- PtLiF₆ in R3̄: r²SCAN mean atomic volume 11.5 Å³ per atom